DFT (r2SCAN) gives LaTiGe₃(101̄2) (space group P6₃/mmc) a work function φ of 3.91 eV.
DFT (r2SCAN) predicts that manganese arsenide(101̄0) (space group P6₃/mmc) has a work function φ of 4.57 eV.
DFT (r2SCAN) predicts that the (310) surface of Y5Os4Ge10 (space group P4/mbm) has a work function φ of 4.37 eV.
r²SCAN+rVV10 gives tantalum metal(310) (space group Im3̄m) a work function φ of 3.95 eV. Measurements on Ta (body-centered cubic, Im-3m) find a work function of 4.12 eV (thermionic).